Calculated properties

Formula, System, Method, Remark, Result
shorted metal-ferroelectric-metal structure of Pca2_1 ZrO2(001) with O-terminated IrO2(100) as top and bottom electrodes, "8 cation planes thick, rutile IrO2 strained to fit the film, single domain, polarization counted from cubic fluorite, polarized from bottom to top, with one O moved from the film's outermost layer into the electrode at the bottom interface, one per 80 Å², neutral cell", r²SCAN+rVV10, "not checked against measurements; an electrode reconstructed; the film didn't stay uniform, so its phase and any polarization are only the starting ones", electrons transferred from defect to bottom-electrode atoms (Bader) 0.42; net electrons gained by the top electrode's host atoms from the defect (QTAIM) 0.03; moved-O Bader charge -0.40 e; depth of the moved O beyond the electrode's interfacial metal plane 1.32 Å
polar o-phase (Pca21) Hf0.5Zr0.5O2 (111) layer between two grounded Rh (111) contacts, "6 cation planes thick, ordered alloy, fcc Rh strained to fit the film, abrupt single-domain model, polarization counted from cubic fluorite, polarized from bottom to top, with one O vacancy just under cation plane 2 from the bottom (by its place in the cubic fluorite), on a site that is threefold in the bulk, one per 45 Å², neutral cell", r²SCAN+rVV10, not checked against measurements; the defect may be spread over several sites, electrons transferred from defect to bottom-electrode atoms (Bader) 0.89; net electrons gained by the top electrode's host atoms from the defect (QTAIM) 0.03
polar o-phase (Pca21) Hf0.5Zr0.5O2 (111) layer between two grounded Pt (111) contacts, "6 cation planes thick, ordered alloy, fcc Pt strained to fit the film, abrupt single-domain model, polarization counted from cubic fluorite, polarized from bottom to top, with one O vacancy just under cation plane 2 from the bottom (by its place in the cubic fluorite), on a site that is fourfold in the bulk, one per 45 Å², neutral cell", r²SCAN+rVV10, not checked against measurements; an electrode reconstructed, electrons transferred from defect to bottom-electrode atoms (Bader) 1.09; net electrons gained by the top electrode's host atoms from the defect (QTAIM) -0.10